First-principles data

| Formula | Space group | Method | States at the Fermi level per eV per atom of its element (Y 4d) | States at the Fermi level per eV per atom of its element (Al 3p) |
|---|---|---|---|---|
| YMg2Al6 | No. 191 | r2SCAN meta-GGA | 0.73 | 0.31 |